Computed values

According to hybrid DFT (HSE06), the (110) surface of CsBr2 in I4/mmm (t_film = 13.8 Å) has a calculated direct gap E_g,dir of 3.205 eV.
At the DFT (r2SCAN) level, the (0001) surface of RhZn2Ga in P63/mmc (15.8 Å film) shows a surface energy of 1.13 J/m^2.
According to DFT (r2SCAN), the (100) surface of YGeS in I4/mmm (t_film = 7.5 Å) has a DOS near E_F (about ±0.2 eV) of 0.430 states/eV per atom.
At the vdW-DF-cx level, a nanosheet of InRhBr6 in C2 (1L) shows a valence band maximum below the vacuum level of 6.51 eV.
According to SCAN+rVV10, TlAlPo2 in I4/mcm has a harmonic mean of the directional hole effective masses of 0.493 m₀.
At the DFT (r2SCAN) level, Ba substituting for Y in YB6 in Pm-3m (1 in 4) shows a substitution energy of -0.19 eV.
At the SOGGA level, Sb substituting for Sn (site 2 of 3) in Sn3Ge2 in F222 (1 in 18) (remark: doubtful: it includes the strain energy of another functional's geometry) shows a substitution energy of 0.54 eV.
At the HISS level, a neutral Ru vacancy defect in Ru2BiO6 in P-31m (calculated in a cell of 27 atoms) shows a DOS near E_F (about ±0.4 eV) of 0.262 states/eV per atom.
As measured, undoped In2S3 (I41/amd) has a band gap of 2.1 eV. At the AK13 level, a Te atom occupying a S lattice site (2-fold site) in indium sulfide in I4_1md (1 of 18 replaced) shows a calculated max. energy gap near E_F of 2.778 eV and a calculated occupied-unoccupied gap of 2.778 eV.
According to DFT-PBEsol, a neutral Ta vacancy defect in TiTaGe in I4/mmm (30-atom supercell, elemental reference states) has a defect formation enthalpy ΔH_f of 1.39 eV.
According to hybrid DFT (HSE06), a Co atom occupying a Zn lattice site (site 2 of 3) in Ba2Zn4In3Sn in C222 (1 of 12 replaced) (remark: doubtful) has a net spin magnetic moment per cell of 2.003 μ_B.
According to hybrid DFT (HSE06), Lu substituting for Y in YMn2PN in Cmcm (1 in 6) has a DOS near E_F (about ±0.4 eV) of 0.330 states/eV per atom, a spin polarisation of the electronic states near the Fermi level of 5.93 %, a net spin magnetic moment per cell of 32.56 μ_B and a maximum atom-resolved spin moment of 2.523 μ_B.
At the r²SCAN+D3(BJ) level, K2LaO6I in Fm-3m shows a calculated max. energy gap near E_F of 3.159 eV and a calculated occupied-unoccupied gap of 3.159 eV.
At the r²SCAN+rVV10+SOC level, a Zr atom occupying a Ta lattice site in tantalum phosphide in I4_1md (1 of 18 replaced) shows a calculated occupied-unoccupied gap of 0.000 eV.
At the DFT (r2SCAN) level, Al8P5As3 in Pm shows a formation energy of -0.70 eV atom⁻¹.
At the hybrid DFT (HSE06) level, a (110)-oriented film of RhCo (parent-cubic {100} orientation, thickness of about 9 Å, with replacement of the outermost cobalt by nickel) shows a net spin moment of 1.38 μ_B/atom.
According to DFT (LDA), Ag4CuAuN2Te8 in P-4 has a volume of 24.6 Å^3/atom.
At the hybrid DFT (HSE06) level, a (10-10) film of Ba2YS3 (about 14 Å thick (on the ordered crystal's own axes)) shows a calculated E_gap of 0.00 eV.
At the hybrid DFT (HSE06) level, a neutral Nb vacancy defect in Mg4ZrNb3N8 in R-3m (calculated in a cell of 32 atoms) shows a DOS near E_F (about ±0.4 eV) of 0.095 states/eV per atom.
According to MACE-MPA-0 (machine-learned potential), a neutral Ga antisite on the Au site (5-fold site) in Ba2Au3AgGa4 in P-4m2 (30-atom supercell, elemental reference states) has a defect formation enthalpy ΔH_f of 0.35 eV.
At the SOGGA level, the (10-10) surface of Mg2Y3In in P-3m1 (t_film = 9.1 Å) shows a workfunction of 3.31 eV.
At the MGGAC level, LuF3 in Pm-3m shows a calculated max. energy gap near E_F of 6.950 eV and a calculated occupied-unoccupied gap of 6.950 eV.
According to DFT (r2SCAN), Sc4AsTe3 in I4/mmm has a formation energy of -1.38 eV atom⁻¹.
According to HSE12s, the (101) surface of Mg4ZrAg5 in P4/mmm (12.4 Å film) has a workfunction of 3.77 eV.
At the HISS level, the (0001) surface of NiGeO3 in R-3 (t_film = 9.1 Å) shows a maximum atom-resolved spin moment of 1.769 μ_B.
At the PET-OMAD-S (machine-learned potential) level, the (100) surface of Ti2Te3 in C2/m (t_film = 12.0 Å) shows a surface energy of 0.21 J/m^2.
According to HSE12s, a Ge atom occupying a Ga lattice site (4-fold site) in CaCoGa4 in Cmcm (dopant: Ge, 6.25%) has a DOS near E_F (about ±0.4 eV) of 0.348 states/eV per atom.
According to optB88-vdW, the neutral N interstitial in SrIr2Si2 in I4/mmm (25-atom supercell, elemental reference states) (remark: doubtful: it includes the strain energy of another functional's geometry) has a defect formation enthalpy ΔH_f of -1.88 eV.
According to hybrid DFT (HSE06), MgMn4ZnSe6 in Amm2 has a maximum atom-resolved spin moment of 4.541 μ_B.
According to AM05+SOC, a Bi atom occupying a Se lattice site in USiSe in I4/mmm (dopant: Bi, 10%) has a DOS near E_F (about ±0.4 eV) of 1.493 states/eV per atom, a net spin magnetic moment per cell of 10.24 μ_B, a maximum atom-resolved spin moment of 1.097 μ_B and a magnitude of the largest atomic orbital magnetic moment of 1.572 μ_B.
At the OFR2 level, Zr2O in Pnnm shows a DOS near E_F (about ±0.2 eV) of 0.450 states/eV per atom.
According to hybrid DFT (HSE06), the (101) surface of Sr6Sb3O2 in I4/mmm (4.9 Å film) (remark: doubtful: it includes the strain energy of another functional's geometry) has a surface energy of 0.52 J/m^2.